At the PET-MAD, on structures that it relaxed and DFT didn't level, the (210) surface plane of Al9Co10Mn (space group I4/m) (remark: on (210), with the saddle 0.08 eV below the gas) shows a dissociative adsorption barrier of gas-phase N2 (MLIP, on MLIP-relaxed structures) of 0.00 eV.